DFT results

We ran r2SCAN+rVV10 on the band of the Si-O stretch of OH bonded to Si (mixed with the motion of the slab's own bonds; 4 modes per cell) at the reacting site before the step O-H* + SiH3(NiPr2) → O-SiH3* + HNiPr2 on amorphous SiO₂ with a surface OH density of 4.1 nm⁻² (lateral cell size 1.5 nm²) (remark: one small patch, and a learned potential made the glass) and found that its average interatomic distance in the bonds that stretch is 1.618 Å, its Cartesian interatomic force constant along the bond is 28.2 eV/Å² and its share of the assigned vibration in the band is 79 %.